First-principles data

MACE-MPA-0 (machine-learned potential) run on Sc₂Co₂Si in C2/m, neutral V_Si, 35-atom host supercell, chemical potentials taken from the elemental phases finished: formation energy = 3.38 eV
MS-B86bl run on Sc₂ZrAl₆ in P6/mmm, neutral V_Zr, 54-atom host supercell, chemical potentials taken from the elemental phases (remark: doubtful: it includes the strain energy of another functional's geometry) finished: formation energy = 2.41 eV
r2SCAN run on ZnInF5 in C2/c, neutral F vacancy (site 3 of 3), 28-atom cell, from the pure elements finished: formation energy = 4.85 eV
PBEsol run on Mg₂Pd₃Si in R3̄m, neutral Pd_Si, 24-atom host supercell, chemical potentials taken from the elemental phases finished: formation energy = 1.97 eV
MACE-MPA-0 (machine-learned potential) run on Ag₉Al₂Sn in P4/mmm, neutral V_Ag (site 3 of 4), 24-atom host supercell, chemical potentials taken from the elemental phases finished: formation energy = 0.72 eV
PBEsol run on Hf₂Ni₂Si₃ in P2₁/m, neutral Niᵢ, 28-atom host supercell, chemical potentials taken from the elemental phases finished: formation energy = 1.58 eV
MACE-MPA-0 (machine-learned potential) run on Fe₄Co₃Ni in R3̄m, neutral V_Co (site 2 of 2), 32-atom host supercell, chemical potentials taken from the elemental phases finished: formation energy = 1.66 eV
MS0 run on HfWZn₄ in F4̄3m, neutral Hf_Zn, 24-atom host supercell, chemical potentials taken from the elemental phases (remark: doubtful: it includes the strain energy of another functional's geometry) finished: formation energy = 0.92 eV